Compound & Space group & Case & experiment & Method & Remark & Result \\
\hline
tetragonal LaZn$_4$Ag$_2$ & No. 139 & - & - & r2SCAN meta-GGA & - & resistivity from phonons at 300 K (in the basal plane) 24.48 μΩ cm; resistivity from phonons at 300 K (along c) 16.33 μΩ cm; electron-phonon coupling constant λ 0.428; electrons' mean free path at 300 K 8.169 nm \\
tetragonal Ru$_2$PtIn & No. 139 & - & - & r2SCAN meta-GGA & - & resistivity from phonons at 300 K (in the basal plane) 24.90 μΩ cm; resistivity from phonons at 300 K (along c) 33.90 μΩ cm; electron-phonon coupling constant λ 0.539; electrons' mean free path at 300 K 3.912 nm \\
tetragonal CaScRh$_2$ & No. 123 & - & - & r2SCAN meta-GGA & - & resistivity from phonons at 300 K (in the basal plane) 3.399 μΩ cm; resistivity from phonons at 300 K (along c) 3.753 μΩ cm; electron-phonon coupling constant λ 0.100; electrons' mean free path at 300 K 37.14 nm \\
trigonal GaAlNAs & No. 156 & - & - & r2SCAN meta-GGA & doubtful & resistivity from phonons at 300 K (in the basal plane) 46.03 μΩ cm; resistivity from phonons at 300 K (along c) 61.89 μΩ cm; electron-phonon coupling constant λ 0.268; electrons' mean free path at 300 K 15.87 nm \\
trigonal Ta$_3$MoAl$_2$C$_2$ & No. 156 & - & - & r2SCAN meta-GGA & - & resistivity from phonons at 300 K (in the basal plane) 14.23 μΩ cm; electron-phonon coupling constant λ 0.361; electrons' mean free path at 300 K 8.140 nm \\
hexagonal HfSe & No. 194 & - & - & DFT (PBEsol) & - & resistivity from phonons at 300 K (in the basal plane) 24.53 μΩ cm; resistivity from phonons at 300 K (along c) 23.69 μΩ cm; electrons' mean free path at 300 K 11.48 nm \\
rhombohedral Zr$_2$AlC & No. 166 & - & - & DFT (PBEsol) & - & resistivity from phonons at 300 K (in the basal plane) 15.66 μΩ cm; resistivity from phonons at 300 K (along c) 63.98 μΩ cm; electron-phonon coupling constant λ 0.296; electrons' mean free path at 300 K 9.331 nm \\
trigonal BaNaMg$_2$In$_2$ & No. 164 & - & - & r2SCAN meta-GGA & - & resistivity from phonons at 300 K (in the basal plane) 35.32 μΩ cm; resistivity from phonons at 300 K (along c) 111.0 μΩ cm; electron-phonon coupling constant λ 0.539; electrons' mean free path at 300 K 4.807 nm \\
trigonal SrLuZn$_2$Si$_2$ & No. 164 & keeping the SrLaZn$_2$Si$_2$ lattice & - & DFT (PBEsol) & - & resistivity from phonons at 300 K (in the basal plane) 38.55 μΩ cm; resistivity from phonons at 300 K (along c) 244.8 μΩ cm; electron-phonon coupling constant λ 0.464; electrons' mean free path at 300 K 3.995 nm \\
CaIrAl3 & I4mm & - & - & r2SCAN meta-GGA & - & resistivity from phonons at 300 K (in the basal plane) 20.24 μΩ cm; resistivity from phonons at 300 K (along c) 26.55 μΩ cm; electron-phonon coupling constant λ 0.628; electrons' mean free path at 300 K 5.545 nm \\
hexagonal Ti$_4$SnPN$_2$ & No. 187 & - & - & DFT (PBEsol) & - & resistivity from phonons at 300 K (in the basal plane) 19.81 μΩ cm; resistivity from phonons at 300 K (along c) 68.94 μΩ cm; electron-phonon coupling constant λ 0.356; electrons' mean free path at 300 K 6.079 nm \\
TiSb2 & I4/mmm & - & - & DFT (PBEsol) & - & resistivity from phonons at 300 K (in the basal plane) 27.05 μΩ cm; resistivity from phonons at 300 K (along c) 32.11 μΩ cm; electron-phonon coupling constant λ 0.674; electrons' mean free path at 300 K 4.399 nm \\
fluorite-type CoSi$_2$ & No. 225 & +1% biaxial strain parallel to (111) & unstrained CoSi2 (Fm-3m): resistivity = 15 μΩ cm (single crystal, 298 K, high residual resistivity from defects) & DFT (PBEsol) & - & resistivity from phonons at 300 K (in the basal plane) 9.647 μΩ cm; resistivity from phonons at 300 K (along c) 9.519 μΩ cm; electron-phonon coupling constant λ 0.392; electrons' mean free path at 300 K 10.33 nm \\
tetragonal TaPd$_3$ & No. 139 & keeping the TaNi$_3$ lattice & - & r2SCAN meta-GGA & - & resistivity from phonons at 300 K (in the basal plane) 4.234 μΩ cm; resistivity from phonons at 300 K (along c) 5.843 μΩ cm; electron-phonon coupling constant λ 0.119; electrons' mean free path at 300 K 29.79 nm \\
W2Si & I4/mcm & - & - & r2SCAN meta-GGA & - & resistivity from phonons at 300 K (in the basal plane) 29.62 μΩ cm; resistivity from phonons at 300 K (along c) 15.46 μΩ cm; electron-phonon coupling constant λ 0.594; electrons' mean free path at 300 K 4.481 nm \\
hexagonal TiPdSi & No. 187 & - & - & r2SCAN meta-GGA & - & resistivity from phonons at 300 K (in the basal plane) 41.47 μΩ cm; resistivity from phonons at 300 K (along c) 14.68 μΩ cm; electron-phonon coupling constant λ 0.287; electrons' mean free path at 300 K 7.163 nm \\
hexagonal Zr$_3$AuAl$_3$Si$_2$ & No. 189 & - & - & r2SCAN meta-GGA & doubtful & resistivity from phonons at 300 K (in the basal plane) 161.5 μΩ cm; resistivity from phonons at 300 K (along c) 158.5 μΩ cm; electron-phonon coupling constant λ 1.082; electrons' mean free path at 300 K 3.071 nm \\
TiMoCAs & P-6m2 & - & - & r2SCAN meta-GGA & - & resistivity from phonons at 300 K (in the basal plane) 64.43 μΩ cm; resistivity from phonons at 300 K (along c) 51.44 μΩ cm; electron-phonon coupling constant λ 0.763; electrons' mean free path at 300 K 3.053 nm \\
tetragonal Sc$_2$HfAlN & No. 123 & - & - & r2SCAN meta-GGA & - & resistivity from phonons at 300 K (in the basal plane) 25.74 μΩ cm; resistivity from phonons at 300 K (along c) 25.40 μΩ cm; electron-phonon coupling constant λ 0.354; electrons' mean free path at 300 K 5.826 nm \\
hexagonal Mo$_3$N & No. 182 & - & - & r2SCAN meta-GGA & - & resistivity from phonons at 300 K (in the basal plane) 67.57 μΩ cm; resistivity from phonons at 300 K (along c) 64.31 μΩ cm; electron-phonon coupling constant λ 1.035; electrons' mean free path at 300 K 1.821 nm \\
Ir2ZnGa & P4/mmm & - & - & r2SCAN meta-GGA & - & resistivity from phonons at 300 K (in the basal plane) 2.971 μΩ cm; resistivity from phonons at 300 K (along c) 3.207 μΩ cm; electron-phonon coupling constant λ 0.124; electrons' mean free path at 300 K 37.76 nm \\
tetragonal ScZrP & No. 129 & keeping the ScTiP lattice & - & r2SCAN meta-GGA & - & resistivity from phonons at 300 K (in the basal plane) 30.90 μΩ cm; resistivity from phonons at 300 K (along c) 61.90 μΩ cm; electron-phonon coupling constant λ 0.477; electrons' mean free path at 300 K 3.939 nm \\
tetragonal Ba$_4$SiP & No. 123 & - & - & r2SCAN meta-GGA & doubtful & resistivity from phonons at 300 K (in the basal plane) 94.73 μΩ cm; resistivity from phonons at 300 K (along c) 106.9 μΩ cm; electron-phonon coupling constant λ 0.303; electrons' mean free path at 300 K 4.093 nm \\
tetragonal Zr$_4$Mo & No. 87 & keeping the Ti$_4$Mo lattice & - & DFT (PBEsol) & - & resistivity from phonons at 300 K (in the basal plane) 32.05 μΩ cm; resistivity from phonons at 300 K (along c) 23.51 μΩ cm; electron-phonon coupling constant λ 1.014; electrons' mean free path at 300 K 2.668 nm \\